Ba2Bi (#139), -1% (001) biaxial strain by DFT-PBE => strain perpendicular to the (001) plane 0.461 %